Computed values

BEEF-vdW gives Zr5Si4 (P63/mcm, hexagonal) a N(E) within ~0.4 eV of E_F of 0.532 states/eV per atom.